DFT results

## one Ru atom on free-standing pristine monolayer h-BN, at 6% biaxial tension
r2SCAN+rVV10 results
remark: not checked against measurements
trans-sheet penetration energy barrier measured from the as-landed position: 3.16 eV